Computed values

Formula, System, Theory, Remark, Domain-wall expansion (wall-normal) [pm]
180° domain boundary on (21-30) in wurtzite AlN, "IDB* inversion domain boundary, kinks every 2½ unit cells, wall step by motion of these kinks, biaxial strain of +2% normal to the c axis", r2SCAN+rVV10, this method missed its lab check, 4